Simulation summary

hydroxylated anatase TiO2(001) surface (4.7 terminal OH/nm²), surface Ti atom (bonded to 5 O, and to N of the adsorbate; 1.6 Å below the adsorbate-free surface's top heavy atom) beside intact adsorbed aniline, areal coverage of 0.78 per square nanometer; r2SCAN+rVV10 (remark: the real surface's full reconstruction is left out); shortest bond length Ti-O: 1.83 Å; longest bond length Ti-O: 2.00 Å; bond length Ti-N (to the adsorbate): 2.30 Å